Simulation summary

Q: What does RPBE on rescaled PBEsol geometries give for a foreign Mn atom on the (111) crystal face of copper [Fm-3m] (unreconstructed, with the A step (close-packed, with a square microfacet), on the vicinal (557) surface with terraces 12.4 Å wide, one Mn per 7.6 Å of step, with Mn attached to the step as an adatom)?
A: The magnetic moment of Mn is 4.2 μB.

Task: estimate the RPBE on r2SCAN geometries result for Mn migration by the vacancy mechanism in Ti2N [P42/mnm] (on Ti's site, paired with a vacancy of Ti).
Answer: magnetic moment of Mn (at the transition state) 2.25 μB